Simulation summary

r²SCAN predicts that Bi substituting for As at the Ga core of the Lomer edge dislocation in gallium monoarsenide (space group No. 216) (Burgers vector 1/2⟨110⟩, line along ⟨110⟩, glide plane (001), core structure: 5/7 ring, one defect per 16.0 Å of line) (remark: this method missed its lab check in Si; the crystal between the cell's cores is strongly sheared) has a defect–dislocation binding energy at E$_{F}$ = E$_{V}$ + 0.24 eV, positive for attraction of 1.09 eV and a defect–dislocation binding energy at E$_{F}$ = E$_{V}$ + 0.37 eV, positive for attraction of 1.09 eV.
optB88-vdW//rev-vdW-DF2 predicts that SiH$_{3}$SiHSiH$_{3}$ adsorbed on the Si-terminated NbSi$_{2}$(10-12) surface pre-covered by 6.5 Br nm⁻² (simulation cell of 1.53 nm² in the surface plane) (remark: the same calculation in rev-vdW-DF2 missed its lab check on clean surfaces; the surface itself rearranges; the layer rearranges into a higher form than its reference, and a lower one may exist; an adsorbed state may be short-lived) has a formation energy referenced to gas-phase SiH$_{4}$ and H$_{2}$ of 0.04 eV and a weakening of adsorption relative to the clean surface (positive if weaker) of 1.30 eV.
PBEsol ΔSCF on r2SCAN+rVV10 geometries gives a Cl atom (bonded to Zr) of intact adsorbed ZrCl4 on bare anatase-phase TiO$_{2}$ (101) substrate (θ = 0.86 nm⁻²) (remark: not checked against measurements) a Cl 2p3/2 binding energy shift relative to Cl bonded to Zr in gas-phase ZrCl$_{4}$ of -2.52 eV.
DD-PBE0 on HSE06 geometries gives a gallium-on-zirconium substitution next to a hafnium-on-zirconium substitution in baddeleyite (zirconium(IV) oxide) (charge 0, spin 1/2, about C1 symmetry, nucleus: Zr with 7 O at 2.05 to 2.29 Å, 2.29 Å from the atom with the most spin) (remark: a lower, rearranged state exists; the isotropic part is numerically unsure by about 3 MHz; the isotropic part lacks core polarization) an isotropic hyperfine parameter a for zirconium-91 of 8.70 MHz.
r²SCAN gives boron in an interstitial position in gold (space group No. 225) (most favorable position, B 6-fold coordinated by Au) a minimum B-Au distance of 2.18 angstrom and a d(B–nearest ideal Au site) of 2.06 angstrom.
HISS predicts that a nitrogen-on-oxygen substitution in cubic yttrium sesquioxide (overall spin moment 2 μB when the defect charge is +3, 1 μB when it is +2) (remark: it has rearranged away from the named sites; one charge is never the lowest (negative U); the host also self-traps holes; such values missed their lab check) has a vertical emission energy for radiative hole capture at charge state +2 of 0.23 eV and a vertical photoionization energy for hole emission from charge state +3 of 3.11 eV.
r²SCAN gives a Zn atom (bonded to 4 O; to 5 O without the defect; 3.81 Å from the defect) at interstitial H (charge +1; as a hydroxyl; nearest metals Zn at 2.2 Å, In at 2.6 Å, In at 2.7 Å, In at 2.7 Å and In at 2.9 Å) in amorphous oxide of In and Zn in the atomic ratio 1:1 (remark: not checked against measurements; a learned potential made the glass; without the cell's charged background, about 0.2 eV higher per unit of positive charge; with the core hole its sign may differ) a Zn 1s BE shift (initial state only) vs. mean Zn BE of the defect-free film of 0.32 eV and a Zn 1s binding energy shift in the initial-state approximation, relative to the same atom without the defect of 0.17 eV.
r2SCAN+rVV10 gives a nearest-neighbor C_Se–C_Se pair on opposite sides of a free-standing 2H-WSe$_{2}$ monolayer (remark: such values missed their lab check) a donor level (+/0) above E$_{v}$ of -0.27 eV, a donor level (+/0) below E$_{c}$ of 1.97 eV, a vacuum-aligned ε(+1/0) of -5.61 eV, an acceptor level (0/-) above E$_{v}$ of 0.71 eV, an acceptor level (0/-) below E$_{c}$ of 0.99 eV and a vacuum-aligned ε(0/-1) of -4.63 eV.
r2SCAN+rVV10 gives Y/V co-substituted Pca2₁ HfO$_{2}$ (Y on 3.12% of cation sites, V on 3.12% of cation sites) (zero external stress, random alloy modelled by one Hf$_{30}$YVO$_{64}$ SQS) a mean BEC of Y of 4.04 e, a mean BEC of Hf of 5.22 e, a mean BEC of V of 5.65 e and a mean BEC of O of -2.60 e.
HSE06 on r2SCAN geometries gives an Mg atom inserted into amorphous CaMgSi$_{2}$O$_{6}$ (defect charge +2, ensemble average over cells) (remark: not checked against measurements; a learned potential made the glass; a lower path may be missing) a barrier for 10 Å migration out of its deepest site of 2.25 eV.
HSE06 on r2SCAN geometries gives an O atom (bonded to 1 In, 2 Ga and 1 Zn; 3.85 Å from the defect) at interstitial H (charge -1; as a hydroxyl; nearest metals Zn at 2.4 Å, Ga at 2.4 Å, Ga at 2.6 Å, Ga at 2.8 Å and Zn at 3.1 Å) in amorphous oxide with a metal composition of In:Ga:Zn = 1:3:6 (remark: such values missed their lab check; a learned potential made the glass; metals trap two of the electrons, and in HSE06 such forms are almost never as stable as charge +1) a ¹⁷O quadrupole coupling constant (C_Q) of -2.02 MHz.
HSE06 on r2SCAN geometries gives GaAs (F-43m) with Hf on 6.25% of the Ga sites (1.4×10²¹ cm⁻³) (periodic array of neutral dopants, at the undoped r2SCAN lattice, no spin-orbit coupling) (remark: not checked against measurements) a net magnetic moment per dopant of 1 μ_B, a magnetic moment of the hafnium atom of 0.43 μ_B and a local magnetic moment on the neighbors of Hf of -0.04 μ_B.
ωB97X-D3(BJ) gives the gas-phase reaction of RuOF$_{4}$ with (CH$_{3}$)$_{3}$CNH$_{2}$ giving RuO((CH$_{3}$)$_{3}$CNH)F$_{3}$ and HF an interatomic distance R(Ru-N) of the newly created bond in the first product of 1.81 angstrom, a Mayer's bond order for the new ruthenium-nitrogen bond in the first-listed product of 1.24, a q$_{Hirshfeld}$(Ru) in product 1 of 0.90 e, a H-F distance (new bond, second product) of 0.93 angstrom and a H-F Mayer BO (bond formed, product 2) of 0.97.
HSE06 on r2SCAN geometries gives orthorhombic Pmc2₁ MgZnO$_{2}$ with Ga at 1.3×10²¹ cm⁻³ on 6.25% of Mg sites (ordered alloy, neutral dopants in a periodic supercell, undoped r2SCAN lattice parameters, without SOC) (remark: this method missed its lab check) a Fermi energy E$_{F}$ above the valence-band maximum (VBM) of 4.709 eV, a blue shift of the absorption edge of 0.879 eV, an optical effective mass of the conduction electrons of 0.477 m0 and a ħω_p of 1.96 eV.
harmonic transition-state theory on RPBE//rev-vdW-DF2 predicts that the reaction AlCpI* → AlI* + (Cp)* on Al-terminated Ni2Al3(10-11) (remark: the barrier may be far too high, as the top wasn't joined to the reactant; no saddle, as the path falls straight to the products) has a decadic logarithm of the forward rate coefficient in s⁻¹ at 200 °C of 10.9, a decadic logarithm of the forward rate coefficient in s⁻¹ at 300 °C of 11.3, a decadic logarithm of the forward rate coefficient in s⁻¹ at 400 °C of 11.5 and a log10 of the reverse rate coefficient in s⁻¹ per surface site at 300 °C, for unit coverages of the reacting species of 4.4.
r²SCAN gives crystalline InP (F-43m) containing 6.25 Hg_In impurities per hundred In sites (1.2×10²¹ cm⁻³) (neutral dopants in a periodic supercell, lattice constants fixed at the undoped r2SCAN+rVV10 values, without SOC) (remark: not checked against measurements) a Fermi level position below the valence band maximum of the undoped host at the same hole concentration with a jellium background of 0.271 eV.
r²SCAN gives a Ga atom (bonded to 4 O; to 5 O without the defect; 3.72 Å from the defect) at an O vacancy with one H 3.4 Å away (charge +1; as H on metal; the missing O was bonded to 1 In and 3 Ga; the metals nearest to the vacant site are Ga at 1.8 Å, Ga at 2.0 Å, Ga at 2.2 Å, In at 2.7 Å and Ga at 3.3 Å) in amorphous oxide of In and Ga in the atomic ratio 1:2 (remark: not checked against measurements; a learned potential made the glass; without the cell's charged background, about 0.2 eV higher per unit of positive charge; with the core hole its sign may differ) a Ga 1s BE shift (initial state only) vs. mean Ga BE of the defect-free film of -0.37 eV and a Ga 1s binding energy shift in the initial-state approximation, relative to the same atom without the defect of -0.09 eV.
optB88-vdW//rev-vdW-DF2 predicts that the surface reaction RhH(PF$_{3}$)$_{4}$(ads) → RhH(PF$_{3}$)$_{3}$(ads) + PF$_{3}$(ads) on NH-covered Rh(111) (5.7 NH per nm²) (simulation cell of 1.57 nm² in the surface plane) (remark: the same calculation in rev-vdW-DF2 missed its lab check on clean surfaces' barriers; any barrier to entering the layer is left out) has a TS energy vs. gas-phase reactant of -1.00 eV.
rev-vdW-DF2//r2SCAN+rVV10 gives SiH(NMe2)3 adsorbed on GaN(0001), with NH2 on three in four of the top Ga atoms and NH3 on the rest (molecular adsorbate, areal density 0.95 nm⁻²) (remark: not checked against measurements; the slab has an unscreened polarization field) an E$_{ads}$ (negative for stable adsorption) of -0.53 eV.
TASK on r2SCAN geometries gives AlSb (F-43m) with O on 3.12% of the Sb sites (5.4×10²⁰ cm⁻³) (periodic array of neutral dopants, at the undoped r2SCAN+rVV10 lattice, site symmetry 3m, no spin-orbit coupling) (remark: not checked against measurements) a conduction valley offset ΔE$_{L}$ from the band edge (undoped host) of 0.373 eV, a shift of the L-point conduction band valley relative to E$_{C}$ after doping of 0.056 eV and an undoped-host Γ-valley offset E$_{Γ}$ − E$_{c}$ of 0.956 eV.
PBEsol gives the band of the Si-H stretch of SiH bonded to B, two Si and Sn (one mode per cell) at the reacting site after the step BH3(g) → BH2* + H* (at the two atoms of one dimer (bare Si and bare Sn)) on bare silicon (001) surface with a 2×1 reconstruction (lateral cell size 2.4 nm²) (remark: the product may have lower forms) a vibrational frequency in the harmonic approximation of 1989 cm⁻¹.
r2SCAN ΔSCF predicts that a boron-on-beryllium substitution next to a boron-on-beryllium substitution in wurtzite beryllium monoxide (charge -2, atom: B with 2 O at 1.44 to 1.60 Å, 1 B at 1.53 Å and 1 Be at 2.09 Å, part of the defect) (remark: such values missed their lab check, which had only other elements) has a B 1s binding energy minus that of boron substituting for beryllium in charge state +1 of -6.16 eV, a B 1s BE shift due to initial-state effects, relative to the B-on-Be defect at q = +1 of -4.91 eV and a final-state contribution to the B 1s core-level shift relative to B on the Be site in charge state +1 of -1.25 eV.
r2SCAN+rVV10 predicts that scandium and hydrogen co-doped monoclinic Hf$_{0.5}$Zr$_{0.5}$O$_{2}$ (P21/c) with cation-site and anion-site dopant fractions of 3.12% and 1.56% respectively (zero external stress, random alloy modelled by one Zr$_{16}$Hf$_{15}$ScO$_{63}$H SQS) (remark: not checked against measurements) has an ε$_{∞}$ (mean) of 4.74.
rev-vdW-DF2 gives Ag in place of one Mo atom 1.4 Å below the Mo(100) surface (remark: run without spin, though it may be magnetic) a height h of Ag above the top atoms of the bare surface of -1.04 angstrom, an Ag displacement from the ideal lattice site of 0.40 angstrom, an Ag–Mo nearest-neighbour distance of 2.89 angstrom, a net Bader charge of Ag of -0.57 e and a maximal displacement magnitude among host atoms of 0.66 angstrom.